Computed values

a free-standing (001) film of 6 cation layers cut from polar orthorhombic (Pca21) Hf0.5Zr0.5O2, polar axis c, Hf and Zr in alternate planes, 1×2 cell, with 2 × (OH⁻ added on the positive face and H⁺ added on the negative face), doped with 1 N for O and 1 F for O per 53 Å² cell, dopants in the middle layers by PBEsol on r2SCAN+rVV10 geometries (remark: not checked against measurements; sensitive to the arrangement of H; its sign can depend on which middle layer the dopants took) → dopant-induced shift in the vacuum-level step ΔE_vac (P+ surface minus P− surface) -0.22 eV
a free-standing (101) film of 6 cation layers cut from tetragonal (P42/nmc) HfO2, indexed on a 3.6 × 3.6 × 5.2 Å cell, with 2 H2O taken up on each face, doped with 2 N for O and 1 O vacancy per 45 Å² cell, dopants in the middle layers by LDA on r2SCAN+rVV10 geometries (remark: not checked against measurements; sensitive to the arrangement of H; its sign can depend on which middle layer the dopants took) → change in vacuum level difference upon doping (initially higher-E_vac face minus initially lower-E_vac face) 0.44 eV
a free-standing (-111) film of 6 cation layers cut from monoclinic (P21/c) ZrO2, with 2 H2O taken up on each face, doped with 2 Al for Zr and 1 O vacancy per 44 Å² cell, dopants in the second cation layer by LDA on r2SCAN+rVV10 geometries (remark: not checked against measurements; sensitive to the arrangement of H) → E_vac offset change vs. undoped film (dopant-side face − far face) -0.31 eV